Compound, Space group, System, Functional, Remark, Result
an extra Co atom in amorphous Hf2Si2O5N2, -, Fermi level at mid-gap, HSE06 on r2SCAN geometries, not checked against measurements; a learned potential made the glass, most stable charge state 2 e
single interstitial Ca atom in a-ZrO2, -, Fermi level at mid-gap, PBEsol on r2SCAN geometries, not checked against measurements; a learned potential made the glass, most stable charge state 2 e
Ge, Fd-3m, "Mn on Ge's site at the Lomer edge dislocation, Burgers vector 1/2⟨110⟩, line along ⟨110⟩, glide plane (001), core structure: 5/7 ring, one defect per 16.1 Å of line", HSE06 on r2SCAN geometries, not checked against measurements; an electronic state is unsure; the crystal between the cell's cores is strongly sheared, "most stable charge state (at the core, Fermi level 12% of the way up the gap) -2 e; most stable charge state (in the bulk, Fermi level 12% of the way up the gap) 0.00 e; transition level above the bulk valence band (+1/0, in the bulk) 0.00 eV; transition level above the bulk valence band (0/-1, in the bulk) 0.16 eV; transition level above the bulk valence band (-1/-2, in the bulk) 0.33 eV"
Ta dissolved interstitially in low-k organosilicate glass (SiCOH) with two CH3 groups for every three Si, -, Fermi level at mid-gap, r2SCAN+rVV10 on r2SCAN geometries, not checked against measurements; the glass is a bond-switching model; a higher charge may be more stable, most stable charge state 1 e